| crystal | symmetry | theory | computed smallest direct gap [eV] |
|---|---|---|---|
| rhombohedral Mg2Cd4ZnSe7 | R3m | vdW-DF-C09 | 0.976 |
| Ca2HgO2Cl2 | C2/m | DSH | 6.766 |
| tetragonal Hg5Zn2Te7 | I-4m2 | r2SCANh | 0.430 |
| tetragonal Mg4GeSe5 | I4/m | DFT-HSE06 | 1.738 |